Relaxed structures from a DFT study of Si substituting for Al at the coincidence interface of RuAl(110) with O-terminated α-quartz SiO2(0001)

They can include metastable forms and reference structures, such as a clean host or a free molecule. Learned potentials proposed many of the starting structures, and made any amorphous part.

A slab (Al65O72Ru66Si31, net moment 1.6 μB), relaxed in r2SCAN with the first 38 atoms held:
234
Lattice="0 8.4365 0 -14.9137 0 0 0 0 36.77" pbc="T T F"
Si -7.204 1.386 15.148
Si -12.244 1.448 15.185
Si -4.684 5.603 15.159
Si -9.737 5.685 15.162
Si -14.626 5.866 15.25
Si -2.287 1.564 15.309
O -5.94 1.934 15.997
O -3.353 5.96 16.013
O -13.342 0.714 16.137
O -10.944 1.733 16.104
O -10.786 4.905 16.141
O -5.75 5.009 16.231
O -13.321 6.007 16.181
O -8.534 6.11 16.173
O -8.107 0.61 16.287
O -1.005 1.626 16.315
O -3.445 1.168 16.419
O -0.766 5.387 16.441
Al -2.356 5.418 17.439
Al -5.171 1.172 17.478
Al -14.395 1.254 17.497
Ru -10.044 3.383 17.598
Ru -6.549 3.363 17.613
Al -11.093 0.989 17.743
Al -8.234 5.227 17.739
Al -11.251 5.661 17.727
Ru -9.485 7.542 17.656
Ru -12.856 7.611 17.681
Ru -3.693 7.573 17.708
Al -8.305 1.555 17.815
Ru -0.801 3.388 17.809
Al -14.129 5.356 17.78
Ru -6.838 7.683 17.772
Al -2.236 1.227 17.909
Ru -3.743 3.349 17.896
Al -5.337 5.646 17.859
Ru -0.823 7.485 17.901
Ru -12.723 3.238 17.984
O -13.851 2.838 6.516
O -3.94 2.79 6.52
O -1.363 6.989 6.504
O -8.907 2.719 6.586
O -11.407 6.956 6.597
O -6.419 6.984 6.592
O -14.807 1.983 7.497
O -4.861 2.014 7.595
O -12.311 6.102 7.624
O -2.321 6.218 7.551
O -9.785 1.904 7.669
O -7.321 6.194 7.673
Si -13.894 3.189 8.094
Si -8.885 3.176 8.137
Si -3.903 3.24 8.072
Si -6.386 7.44 8.142
Si -1.37 7.438 8.057
Si -11.425 7.354 8.165
O -2.023 0.367 8.548
O -9.602 4.503 8.648
O -4.53 4.609 8.582
O -12.162 0.229 8.693
O -7.046 0.357 8.65
O -14.597 4.505 8.655
O -2.671 2.877 9.045
O -12.68 2.799 9.082
O -7.62 2.885 9.101
O -10.179 7.028 9.141
O -5.139 7.108 9.112
O -0.158 7.074 9.058
Si -2.125 1.498 9.686
Si -14.579 5.693 9.74
Si -4.608 5.717 9.746
Si -12.166 1.428 9.768
Si -7.102 1.506 9.776
Si -9.632 5.644 9.783
O -10.678 1.659 10.346
O -13.098 5.897 10.348
O -0.686 1.807 10.356
O -8.163 5.87 10.413
O -3.164 5.987 10.425
O -5.652 1.75 10.451
O -3.145 0.977 10.83
O -8.156 1.051 10.916
O -5.642 5.191 10.874
O -13.168 1.053 10.991
O -10.643 5.182 10.965
O -0.664 5.326 10.96
Si -4.581 1.187 11.531
Si -9.639 1.252 11.515
Si -7.1 5.387 11.538
Si -14.644 1.339 11.579
Si -12.116 5.462 11.56
Si -2.138 5.508 11.582
O -5.073 8.215 12.143
O -0.334 0.001 12.245
O -7.545 3.987 12.212
O -2.605 4.081 12.177
O -10.071 8.3 12.214
O -12.646 4.136 12.306
O -9.652 2.458 12.59
O -12.093 6.668 12.631
O -4.418 2.253 12.74
O -14.619 2.487 12.719
O -7.029 6.535 12.671
O -2.111 6.603 12.781
Si -8.616 3.459 13.312
Si -3.534 3.455 13.337
Si -6.039 7.633 13.307
Si -11.106 7.739 13.321
Si -13.642 3.555 13.438
Si -1.216 7.783 13.425
O -6.902 0.408 13.913
O -11.974 0.524 13.894
O -4.505 4.581 13.928
O -9.375 4.741 13.912
O -14.522 4.74 14.098
O -2.16 0.431 14.164
O -7.92 2.687 14.529
O -5.181 6.995 14.503
O -10.321 7.053 14.542
O -12.827 2.853 14.633
O -2.597 2.951 14.567
O -0.221 7.22 14.566
Ru -12.733 1.354 19.647
Ru -6.719 1.248 19.699
Ru -3.725 5.443 19.714
Ru -9.725 5.492 19.737
Ru -0.831 5.543 19.743
Ru -0.733 1.232 19.794
Ru -9.741 1.259 19.775
Ru -3.823 1.292 19.783
Al -8.246 3.376 19.76
Al -5.326 3.402 19.848
Ru -12.699 5.441 19.76
Ru -6.782 5.498 19.777
Al -11.222 7.583 19.754
Al -5.239 7.584 19.804
Al -14.319 3.423 19.931
Al -11.104 3.402 19.913
Al -2.229 3.352 19.894
Al -14.136 7.593 19.856
Al -8.261 7.598 19.859
Al -2.347 7.638 19.882
Al -8.212 1.248 21.869
Al -14.183 1.267 21.911
Al -11.242 1.277 21.887
Al -5.292 1.275 21.909
Al -2.284 1.257 21.893
Ru -12.711 3.381 21.926
Ru -9.695 3.365 21.943
Ru -6.78 3.383 21.895
Ru -3.778 3.369 21.918
Al -14.217 5.49 21.895
Al -11.206 5.477 21.899
Al -8.258 5.504 21.902
Al -5.247 5.476 21.874
Al -2.29 5.493 21.917
Ru -12.693 7.59 21.898
Ru -9.749 7.602 21.911
Ru -6.74 7.587 21.924
Ru -3.792 7.595 21.926
Ru -0.778 7.593 21.915
Ru -0.798 3.374 21.973
Ru -12.719 1.243 24.023
Ru -9.721 1.278 24.005
Ru -6.758 1.264 24.021
Ru -3.775 1.263 24.007
Ru -0.788 1.264 24.008
Al -14.164 3.375 24.038
Al -11.241 3.374 24.023
Al -8.211 3.378 24.043
Al -5.293 3.372 24.002
Al -2.3 3.376 24.036
Ru -12.723 5.505 24.023
Ru -9.73 5.469 24.03
Ru -6.744 5.486 24.01
Ru -3.782 5.488 24.017
Ru -0.784 5.487 24.017
Al -14.22 7.593 24.03
Al -11.217 7.592 24.03
Al -8.262 7.589 24.032
Al -5.26 7.595 24.048
Al -2.265 7.591 24.03
Al -11.21 1.263 26.02
Al -11.241 5.481 26.047
Al -8.234 1.233 26.085
Al -14.234 1.287 26.089
Al -5.257 1.258 26.121
Al -2.28 1.254 26.091
Ru -3.826 3.378 26.092
Ru -0.762 3.374 26.109
Al -14.226 5.461 26.107
Al -8.223 5.513 26.087
Al -5.262 5.492 26.13
Al -2.273 5.498 26.109
Ru -6.755 7.593 26.149
Ru -3.736 7.591 26.139
Ru -9.683 3.377 26.232
Ru -6.812 3.373 26.204
Ru -9.826 7.585 26.242
Ru -0.728 7.597 26.22
Ru -12.629 3.366 26.251
Ru -12.783 7.594 26.265
Al -2.305 3.382 27.982
Ru -9.777 1.191 28.133
Ru -12.671 1.33 28.123
Ru -9.778 5.551 28.139
Al -14.327 3.379 28.225
Al -5.249 3.376 28.184
Ru -12.69 5.415 28.161
Al -8.148 7.591 28.231
Al -5.225 7.592 28.157
Ru -6.758 1.286 28.254
Ru -3.732 1.268 28.318
Ru -0.812 1.264 28.292
Ru -6.761 5.463 28.26
Ru -3.733 5.479 28.333
Ru -0.804 5.5 28.296
Al -2.253 7.591 28.256
Ru -8.393 3.368 28.437
Ru -10.966 3.373 28.475
Ru -14.078 7.604 28.514
Ru -11.479 7.581 28.483
Si -14.111 1.234 30.006
Al -5.271 1.255 30.131
Al -5.273 5.494 30.137
Al -8.339 1.347 30.159
Al -2.269 1.998 30.221
Ru -12.79 3.28 30.21
Al -2.22 4.763 30.225
Al -8.341 5.363 30.166
Al -14.136 5.47 30.172
Ru -9.69 7.574 30.211
Al -11.22 1.234 30.257
Al -11.233 5.444 30.27

A slab (Al65O72Ru66Si31, net moment 1.8 μB), relaxed in r2SCAN with the first 38 atoms held:
234
Lattice="0 8.4365 0 -14.9137 0 0 0 0 36.77" pbc="T T F"
Si -7.204 1.386 15.148
Si -12.244 1.448 15.185
Si -4.684 5.603 15.159
Si -9.737 5.685 15.162
Si -14.626 5.866 15.25
Si -2.287 1.564 15.309
O -5.94 1.934 15.997
O -3.353 5.96 16.013
O -13.342 0.714 16.137
O -10.944 1.733 16.104
O -10.786 4.905 16.141
O -5.75 5.009 16.231
O -13.321 6.007 16.181
O -8.534 6.11 16.173
O -8.107 0.61 16.287
O -1.005 1.626 16.315
O -3.445 1.168 16.419
O -0.766 5.387 16.441
Al -2.356 5.418 17.439
Al -5.171 1.172 17.478
Al -14.395 1.254 17.497
Ru -10.044 3.383 17.598
Ru -6.549 3.363 17.613
Al -11.093 0.989 17.743
Al -8.234 5.227 17.739
Al -11.251 5.661 17.727
Ru -9.485 7.542 17.656
Ru -12.856 7.611 17.681
Ru -3.693 7.573 17.708
Al -8.305 1.555 17.815
Ru -0.801 3.388 17.809
Al -14.129 5.356 17.78
Ru -6.838 7.683 17.772
Al -2.236 1.227 17.909
Ru -3.743 3.349 17.896
Al -5.337 5.646 17.859
Ru -0.823 7.485 17.901
Ru -12.723 3.238 17.984
O -13.852 2.838 6.516
O -3.94 2.79 6.52
O -1.363 6.989 6.504
O -8.907 2.719 6.586
O -11.407 6.956 6.597
O -6.419 6.984 6.591
O -14.807 1.983 7.497
O -4.861 2.014 7.595
O -12.311 6.102 7.624
O -2.321 6.218 7.551
O -9.785 1.904 7.669
O -7.322 6.194 7.673
Si -13.894 3.189 8.094
Si -8.885 3.176 8.137
Si -3.903 3.24 8.072
Si -6.386 7.44 8.142
Si -1.37 7.438 8.056
Si -11.425 7.354 8.165
O -2.023 0.367 8.548
O -9.602 4.503 8.648
O -4.53 4.609 8.582
O -12.162 0.229 8.693
O -7.046 0.358 8.65
O -14.597 4.505 8.655
O -2.671 2.877 9.045
O -12.68 2.799 9.082
O -7.62 2.885 9.101
O -10.179 7.028 9.141
O -5.139 7.108 9.112
O -0.158 7.074 9.057
Si -2.125 1.498 9.685
Si -14.579 5.693 9.739
Si -4.608 5.717 9.746
Si -12.166 1.428 9.768
Si -7.102 1.506 9.776
Si -9.632 5.644 9.783
O -10.678 1.659 10.345
O -13.098 5.898 10.348
O -0.686 1.807 10.357
O -8.163 5.87 10.413
O -3.164 5.987 10.424
O -5.652 1.75 10.451
O -3.145 0.977 10.829
O -8.156 1.05 10.916
O -5.642 5.191 10.874
O -13.168 1.053 10.991
O -10.643 5.182 10.965
O -0.664 5.326 10.96
Si -4.581 1.187 11.531
Si -9.639 1.252 11.515
Si -7.1 5.387 11.538
Si -14.644 1.339 11.579
Si -12.116 5.462 11.56
Si -2.138 5.508 11.582
O -5.073 8.215 12.143
O -0.334 0.001 12.245
O -7.545 3.987 12.212
O -2.605 4.081 12.177
O -10.071 8.3 12.214
O -12.646 4.136 12.306
O -9.652 2.458 12.589
O -12.093 6.668 12.631
O -4.418 2.253 12.739
O -14.619 2.487 12.719
O -7.029 6.535 12.671
O -2.111 6.603 12.78
Si -8.616 3.459 13.311
Si -3.533 3.455 13.337
Si -6.039 7.633 13.307
Si -11.106 7.739 13.321
Si -13.642 3.555 13.438
Si -1.216 7.783 13.425
O -6.902 0.408 13.913
O -11.974 0.524 13.894
O -4.505 4.581 13.928
O -9.375 4.741 13.912
O -14.522 4.74 14.098
O -2.16 0.431 14.164
O -7.921 2.687 14.529
O -5.181 6.995 14.502
O -10.321 7.053 14.542
O -12.827 2.853 14.633
O -2.596 2.951 14.567
O -0.221 7.22 14.565
Ru -12.732 1.352 19.648
Ru -6.72 1.248 19.701
Ru -3.726 5.442 19.715
Ru -9.724 5.491 19.737
Ru -0.831 5.542 19.743
Ru -0.733 1.232 19.793
Ru -9.74 1.258 19.776
Ru -3.823 1.291 19.783
Al -8.245 3.376 19.76
Ru -12.699 5.44 19.759
Ru -6.782 5.497 19.777
Al -11.22 7.582 19.754
Al -5.241 7.583 19.804
Al -14.319 3.422 19.93
Al -11.102 3.401 19.914
Al -5.327 3.401 19.85
Al -2.231 3.351 19.894
Al -14.136 7.592 19.854
Al -8.259 7.598 19.859
Al -2.348 7.637 19.881
Al -8.213 1.246 21.872
Al -14.184 1.266 21.907
Al -11.238 1.277 21.888
Al -5.293 1.275 21.91
Al -2.284 1.256 21.892
Ru -12.709 3.38 21.925
Ru -9.693 3.365 21.945
Ru -6.782 3.382 21.9
Ru -3.78 3.368 21.921
Al -14.215 5.489 21.892
Al -11.203 5.476 21.899
Al -8.256 5.503 21.904
Al -5.249 5.473 21.876
Al -2.294 5.491 21.915
Ru -12.692 7.591 21.894
Ru -9.746 7.6 21.911
Ru -6.74 7.586 21.926
Ru -3.794 7.594 21.925
Ru -0.78 7.591 21.911
Ru -0.799 3.373 21.971
Ru -12.722 1.244 24.015
Ru -9.722 1.279 24.01
Ru -6.758 1.263 24.021
Ru -3.773 1.263 24.007
Ru -0.786 1.262 24.007
Al -14.165 3.374 24.034
Al -11.235 3.373 24.03
Al -5.297 3.37 24.011
Al -2.3 3.375 24.038
Ru -12.719 5.501 24.019
Ru -9.726 5.466 24.032
Ru -6.746 5.484 24.017
Ru -3.785 5.485 24.018
Ru -0.784 5.484 24.011
Al -14.22 7.59 24.018
Al -11.212 7.591 24.022
Al -8.262 7.588 24.037
Al -5.261 7.594 24.049
Al -2.27 7.589 24.023
Al -8.212 3.376 24.057
Al -11.235 1.269 26.014
Al -11.226 5.483 26.046
Al -8.229 1.234 26.084
Al -14.232 1.286 26.093
Al -5.256 1.259 26.114
Al -2.271 1.254 26.093
Ru -3.826 3.375 26.098
Ru -0.757 3.375 26.107
Al -14.225 5.464 26.097
Al -8.223 5.515 26.096
Al -5.266 5.487 26.133
Al -2.274 5.492 26.103
Ru -3.736 7.588 26.137
Ru -12.633 3.377 26.249
Ru -6.819 3.368 26.23
Ru -12.775 7.593 26.236
Ru -9.829 7.595 26.243
Ru -6.751 7.596 26.156
Ru -0.733 7.591 26.197
Ru -9.675 3.376 26.262
Al -2.3 3.376 27.983
Ru -9.796 1.202 28.115
Ru -12.681 1.339 28.129
Ru -12.682 5.417 28.143
Al -14.326 3.374 28.238
Al -5.248 3.375 28.195
Ru -9.773 5.555 28.156
Al -8.148 7.592 28.221
Al -5.223 7.586 28.158
Al -2.243 7.586 28.248
Ru -6.755 1.278 28.284
Ru -3.723 1.265 28.297
Ru -0.811 1.253 28.28
Ru -6.761 5.459 28.276
Ru -3.731 5.478 28.328
Ru -0.804 5.493 28.282
Ru -14.086 7.598 28.443
Ru -10.985 3.388 28.485
Ru -8.404 3.364 28.515
Ru -11.496 7.595 28.475
Si -8.386 1.339 30.014
Al -14.127 1.21 30.148
Al -5.204 1.232 30.13
Al -5.261 5.512 30.139
Al -2.216 1.982 30.219
Ru -12.753 3.391 30.215
Al -2.217 4.768 30.219
Al -8.34 5.471 30.178
Al -14.129 5.57 30.158
Ru -9.656 7.688 30.207
Al -11.243 1.285 30.257
Al -11.228 5.533 30.272

A slab (Al65O72Ru66Si31, net moment 1.5 μB), relaxed in r2SCAN with the first 38 atoms held:
234
Lattice="0 8.4365 0 -14.9137 0 0 0 0 36.77" pbc="T T F"
Si -7.204 1.386 15.148
Si -12.244 1.448 15.185
Si -4.684 5.603 15.159
Si -9.737 5.685 15.162
Si -14.626 5.866 15.25
Si -2.287 1.564 15.309
O -5.94 1.934 15.997
O -3.353 5.96 16.013
O -13.342 0.714 16.137
O -10.944 1.733 16.104
O -10.786 4.905 16.141
O -5.75 5.009 16.231
O -13.321 6.007 16.181
O -8.534 6.11 16.173
O -8.107 0.61 16.287
O -1.005 1.626 16.315
O -3.445 1.168 16.419
O -0.766 5.387 16.441
Al -2.356 5.418 17.439
Al -5.171 1.172 17.478
Al -14.395 1.254 17.497
Ru -10.044 3.383 17.598
Ru -6.549 3.363 17.613
Al -11.093 0.989 17.743
Al -8.234 5.227 17.739
Al -11.251 5.661 17.727
Ru -9.485 7.542 17.656
Ru -12.856 7.611 17.681
Ru -3.693 7.573 17.708
Al -8.305 1.555 17.815
Ru -0.801 3.388 17.809
Al -14.129 5.356 17.78
Ru -6.838 7.683 17.772
Al -2.236 1.227 17.909
Ru -3.743 3.349 17.896
Al -5.337 5.646 17.859
Ru -0.823 7.485 17.901
Ru -12.723 3.238 17.984
O -13.851 2.838 6.516
O -3.94 2.79 6.52
O -1.364 6.989 6.505
O -8.907 2.719 6.586
O -11.407 6.955 6.597
O -6.419 6.984 6.592
O -14.807 1.983 7.496
O -4.861 2.013 7.595
O -12.311 6.102 7.625
O -2.321 6.218 7.551
O -9.785 1.904 7.669
O -7.321 6.194 7.673
Si -13.894 3.189 8.094
Si -8.885 3.176 8.137
Si -3.903 3.24 8.072
Si -6.386 7.44 8.143
Si -1.37 7.437 8.057
Si -11.424 7.354 8.165
O -2.024 0.366 8.549
O -9.603 4.503 8.648
O -4.53 4.609 8.582
O -12.162 0.229 8.694
O -7.047 0.357 8.651
O -14.597 4.505 8.655
O -2.671 2.877 9.045
O -12.681 2.799 9.082
O -7.62 2.885 9.101
O -10.179 7.028 9.141
O -5.139 7.108 9.112
O -0.158 7.074 9.058
Si -2.125 1.498 9.686
Si -14.579 5.692 9.74
Si -4.608 5.717 9.746
Si -12.166 1.428 9.768
Si -7.102 1.506 9.776
Si -9.632 5.644 9.784
O -10.678 1.659 10.346
O -13.098 5.897 10.348
O -0.686 1.807 10.356
O -8.163 5.869 10.413
O -3.164 5.987 10.425
O -5.652 1.75 10.451
O -3.145 0.978 10.83
O -8.156 1.051 10.916
O -5.642 5.191 10.875
O -13.168 1.053 10.992
O -10.643 5.183 10.966
O -0.664 5.326 10.961
Si -4.581 1.187 11.531
Si -9.639 1.252 11.516
Si -7.1 5.387 11.538
Si -14.644 1.339 11.579
Si -12.116 5.462 11.561
Si -2.138 5.508 11.582
O -5.073 8.215 12.143
O -0.334 0.001 12.245
O -7.546 3.987 12.212
O -2.606 4.081 12.176
O -10.071 8.3 12.213
O -12.646 4.135 12.306
O -9.653 2.457 12.59
O -12.093 6.668 12.631
O -4.419 2.253 12.74
O -14.619 2.487 12.719
O -7.029 6.535 12.671
O -2.111 6.603 12.781
Si -8.616 3.459 13.312
Si -3.534 3.455 13.337
Si -6.039 7.633 13.307
Si -11.106 7.739 13.321
Si -13.642 3.555 13.438
Si -1.216 7.783 13.425
O -6.902 0.408 13.913
O -11.974 0.524 13.894
O -4.506 4.581 13.928
O -9.375 4.741 13.912
O -14.522 4.74 14.098
O -2.161 0.431 14.164
O -7.92 2.687 14.529
O -5.181 6.995 14.503
O -10.321 7.053 14.541
O -12.827 2.853 14.633
O -2.597 2.951 14.567
O -0.221 7.22 14.566
Ru -12.732 1.353 19.648
Ru -6.72 1.248 19.7
Ru -3.725 5.443 19.713
Ru -9.725 5.492 19.737
Ru -0.83 5.543 19.743
Ru -0.732 1.232 19.794
Ru -9.741 1.259 19.776
Ru -3.824 1.291 19.782
Al -8.247 3.376 19.761
Al -5.327 3.402 19.849
Ru -12.699 5.44 19.76
Ru -6.783 5.498 19.777
Al -11.221 7.582 19.754
Al -5.241 7.584 19.803
Al -14.319 3.422 19.931
Al -11.104 3.402 19.914
Al -2.228 3.352 19.894
Al -14.136 7.592 19.856
Al -8.261 7.598 19.859
Al -2.347 7.637 19.881
Al -8.215 1.248 21.873
Al -14.182 1.265 21.912
Al -11.24 1.277 21.89
Al -5.292 1.276 21.907
Al -2.284 1.255 21.891
Ru -12.711 3.38 21.927
Ru -9.697 3.366 21.944
Ru -6.781 3.383 21.895
Ru -3.776 3.369 21.917
Al -14.214 5.489 21.895
Al -11.205 5.477 21.901
Al -8.26 5.503 21.903
Al -5.249 5.474 21.873
Al -2.29 5.492 21.914
Ru -12.691 7.59 21.897
Ru -9.748 7.601 21.913
Ru -6.742 7.587 21.926
Ru -3.795 7.594 21.924
Ru -0.779 7.592 21.912
Ru -0.797 3.373 21.974
Ru -12.717 1.243 24.026
Ru -9.726 1.28 24.014
Ru -6.757 1.264 24.017
Ru -3.773 1.263 24.006
Ru -0.789 1.262 24.007
Al -14.163 3.372 24.04
Al -11.242 3.374 24.028
Al -8.213 3.378 24.042
Al -5.291 3.373 23.998
Al -2.296 3.375 24.039
Ru -12.72 5.502 24.026
Ru -9.73 5.469 24.035
Ru -6.747 5.488 24.011
Ru -3.783 5.487 24.012
Ru -0.783 5.484 24.014
Al -14.22 7.591 24.019
Al -11.211 7.591 24.029
Al -8.265 7.591 24.038
Al -2.27 7.589 24.02
Al -5.263 7.596 24.052
Al -11.223 1.266 26.039
Al -8.231 1.236 26.077
Al -14.234 1.283 26.087
Al -5.253 1.257 26.113
Al -2.278 1.256 26.094
Ru -3.825 3.376 26.091
Ru -0.754 3.375 26.116
Al -14.223 5.458 26.106
Al -11.233 5.482 26.061
Al -8.228 5.518 26.091
Al -5.259 5.495 26.123
Al -2.277 5.49 26.102
Ru -3.735 7.591 26.136
Ru -9.677 3.378 26.232
Ru -6.808 3.378 26.197
Ru -12.78 7.591 26.237
Ru -6.76 7.594 26.159
Ru -0.737 7.588 26.195
Ru -12.629 3.371 26.264
Ru -9.829 7.592 26.258
Al -2.304 3.372 27.983
Ru -9.771 1.198 28.142
Ru -12.688 1.33 28.142
Ru -6.751 1.296 28.233
Al -5.247 3.379 28.183
Ru -12.693 5.403 28.17
Ru -9.766 5.564 28.165
Al -5.225 7.594 28.158
Al -2.252 7.587 28.25
Ru -0.818 1.246 28.263
Ru -3.735 1.267 28.318
Al -14.321 3.359 28.272
Ru -6.757 5.466 28.256
Ru -3.734 5.479 28.325
Ru -0.809 5.489 28.286
Al -8.151 7.607 28.27
Ru -8.38 3.388 28.434
Ru -14.1 7.578 28.44
Ru -10.951 3.385 28.471
Ru -11.513 7.581 28.473
Al -14.166 1.219 30.144
Al -5.275 1.244 30.124
Si -11.229 1.266 30.096
Al -5.27 5.503 30.134
Al -8.3 1.342 30.153
Al -2.225 1.971 30.212
Ru -12.675 3.299 30.243
Al -2.228 4.76 30.22
Al -14.151 5.421 30.172
Al -8.314 5.522 30.177
Ru -9.771 7.669 30.235
Al -11.227 5.482 30.278

A slab (Al65O72Ru66Si31, net moment 1.6 μB), relaxed in r2SCAN with the first 38 atoms held:
234
Lattice="0 8.4365 0 -14.9137 0 0 0 0 36.77" pbc="T T F"
Si -7.204 1.386 15.148
Si -12.244 1.448 15.185
Si -4.684 5.603 15.159
Si -9.737 5.685 15.162
Si -14.626 5.866 15.25
Si -2.287 1.564 15.309
O -5.94 1.934 15.997
O -3.353 5.96 16.013
O -13.342 0.714 16.137
O -10.944 1.733 16.104
O -10.786 4.905 16.141
O -5.75 5.009 16.231
O -13.321 6.007 16.181
O -8.534 6.11 16.173
O -8.107 0.61 16.287
O -1.005 1.626 16.315
O -3.445 1.168 16.419
O -0.766 5.387 16.441
Al -2.356 5.418 17.439
Al -5.171 1.172 17.478
Al -14.395 1.254 17.497
Ru -10.044 3.383 17.598
Ru -6.549 3.363 17.613
Al -11.093 0.989 17.743
Al -8.234 5.227 17.739
Al -11.251 5.661 17.727
Ru -9.485 7.542 17.656
Ru -12.856 7.611 17.681
Ru -3.693 7.573 17.708
Al -8.305 1.555 17.815
Ru -0.801 3.388 17.809
Al -14.129 5.356 17.78
Ru -6.838 7.683 17.772
Al -2.236 1.227 17.909
Ru -3.743 3.349 17.896
Al -5.337 5.646 17.859
Ru -0.823 7.485 17.901
Ru -12.723 3.238 17.984
O -13.852 2.837 6.516
O -3.94 2.79 6.52
O -1.363 6.99 6.504
O -8.907 2.72 6.586
O -11.407 6.956 6.597
O -6.42 6.984 6.592
O -14.807 1.982 7.497
O -4.862 2.014 7.595
O -12.311 6.102 7.624
O -2.321 6.218 7.551
O -9.785 1.904 7.669
O -7.322 6.194 7.673
Si -13.894 3.189 8.094
Si -8.885 3.176 8.137
Si -3.903 3.24 8.072
Si -6.386 7.439 8.143
Si -1.37 7.437 8.057
Si -11.425 7.354 8.165
O -2.024 0.366 8.549
O -9.603 4.502 8.648
O -4.53 4.609 8.582
O -12.162 0.229 8.694
O -7.047 0.357 8.651
O -14.597 4.505 8.655
O -2.671 2.876 9.045
O -12.681 2.799 9.082
O -7.62 2.885 9.101
O -10.179 7.028 9.141
O -5.139 7.108 9.112
O -0.158 7.074 9.058
Si -2.125 1.498 9.686
Si -14.579 5.692 9.74
Si -4.608 5.717 9.746
Si -12.166 1.428 9.769
Si -7.103 1.506 9.776
Si -9.632 5.644 9.784
O -10.678 1.659 10.346
O -13.098 5.897 10.349
O -0.686 1.807 10.356
O -8.163 5.87 10.413
O -3.164 5.987 10.425
O -5.652 1.749 10.45
O -3.145 0.978 10.831
O -8.156 1.051 10.916
O -5.642 5.191 10.875
O -13.168 1.053 10.992
O -10.643 5.183 10.966
O -0.664 5.326 10.96
Si -4.582 1.187 11.531
Si -9.639 1.252 11.516
Si -7.1 5.387 11.538
Si -14.645 1.339 11.579
Si -12.116 5.462 11.561
Si -2.138 5.508 11.582
O -5.074 8.215 12.143
O -0.334 0.001 12.245
O -7.546 3.987 12.212
O -2.606 4.081 12.176
O -10.072 8.3 12.213
O -12.646 4.135 12.306
O -9.653 2.457 12.59
O -12.093 6.668 12.632
O -4.419 2.253 12.74
O -14.619 2.487 12.719
O -7.03 6.534 12.672
O -2.111 6.603 12.781
Si -8.616 3.459 13.312
Si -3.534 3.455 13.337
Si -6.039 7.633 13.307
Si -11.106 7.739 13.32
Si -13.642 3.555 13.438
Si -1.216 7.783 13.425
O -6.902 0.408 13.913
O -11.974 0.524 13.895
O -4.506 4.581 13.928
O -9.375 4.741 13.912
O -14.522 4.74 14.098
O -2.16 0.431 14.164
O -7.92 2.687 14.529
O -5.181 6.995 14.503
O -10.321 7.053 14.541
O -12.827 2.853 14.633
O -2.597 2.951 14.567
O -0.221 7.22 14.565
Ru -12.731 1.354 19.648
Ru -6.72 1.248 19.701
Ru -3.725 5.441 19.713
Ru -9.724 5.491 19.738
Ru -0.831 5.542 19.742
Ru -0.733 1.233 19.794
Ru -9.741 1.259 19.777
Ru -3.824 1.293 19.782
Al -8.245 3.376 19.761
Al -5.328 3.401 19.849
Ru -12.698 5.44 19.759
Ru -6.783 5.498 19.777
Al -11.22 7.582 19.752
Al -5.24 7.584 19.804
Al -14.319 3.422 19.931
Al -11.104 3.402 19.914
Al -2.229 3.351 19.895
Al -14.136 7.593 19.854
Al -8.262 7.598 19.857
Al -2.348 7.638 19.88
Al -8.215 1.249 21.876
Al -14.181 1.266 21.912
Al -11.239 1.278 21.894
Al -5.294 1.275 21.911
Al -2.284 1.257 21.896
Ru -12.71 3.38 21.927
Ru -9.695 3.365 21.945
Ru -6.781 3.382 21.898
Ru -3.78 3.369 21.918
Al -14.214 5.49 21.891
Al -11.205 5.477 21.901
Al -8.257 5.503 21.904
Al -5.25 5.476 21.873
Al -2.292 5.491 21.916
Ru -12.688 7.592 21.892
Ru -9.748 7.602 21.911
Ru -6.745 7.587 21.921
Ru -3.793 7.595 21.922
Ru -0.779 7.593 21.909
Ru -0.797 3.374 21.973
Ru -12.718 1.245 24.03
Ru -9.724 1.28 24.019
Ru -6.759 1.265 24.027
Ru -3.778 1.264 24.01
Ru -0.782 1.263 24.01
Al -14.166 3.373 24.042
Al -11.242 3.374 24.029
Al -8.211 3.377 24.049
Al -5.292 3.371 24.008
Al -2.297 3.375 24.037
Ru -12.722 5.501 24.022
Ru -9.728 5.468 24.032
Ru -6.745 5.485 24.014
Ru -3.787 5.487 24.015
Ru -0.779 5.485 24.011
Al -14.21 7.592 24.005
Al -11.212 7.592 24.025
Al -8.263 7.59 24.036
Al -5.269 7.596 24.034
Al -2.27 7.591 24.017
Al -11.225 1.267 26.044
Al -11.236 5.481 26.044
Al -8.23 1.236 26.099
Al -14.234 1.284 26.105
Al -5.256 1.259 26.129
Al -2.273 1.27 26.075
Ru -3.82 3.375 26.107
Ru -0.759 3.375 26.128
Al -14.229 5.464 26.105
Al -8.22 5.514 26.094
Al -5.261 5.491 26.132
Al -2.275 5.479 26.075
Ru -6.749 7.594 26.15
Ru -3.732 7.592 26.138
Ru -9.684 3.377 26.236
Ru -6.808 3.374 26.213
Ru -12.776 7.594 26.242
Ru -9.828 7.591 26.246
Ru -0.739 7.592 26.193
Ru -12.637 3.372 26.262
Al -2.308 3.374 28
Ru -9.782 1.192 28.143
Ru -12.689 1.34 28.149
Ru -9.78 5.557 28.139
Si -2.246 7.592 28.066
Al -5.23 3.375 28.185
Ru -12.692 5.408 28.15
Al -8.143 7.594 28.233
Al -5.251 7.593 28.163
Ru -3.694 1.2 28.314
Ru -0.842 1.194 28.29
Ru -6.743 1.292 28.277
Al -14.35 3.373 28.264
Ru -6.744 5.459 28.277
Ru -3.695 5.548 28.316
Ru -0.841 5.552 28.29
Ru -8.395 3.374 28.442
Ru -10.964 3.377 28.48
Ru -14.075 7.593 28.453
Ru -11.503 7.591 28.48
Al -5.222 1.267 30.132
Al -5.224 5.479 30.133
Al -14.149 1.233 30.157
Al -8.346 1.365 30.164
Al -2.226 2.004 30.243
Ru -12.739 3.373 30.222
Al -2.226 4.742 30.241
Al -8.349 5.381 30.163
Al -14.15 5.512 30.158
Ru -9.69 7.591 30.205
Al -11.235 1.249 30.272
Al -11.234 5.497 30.273
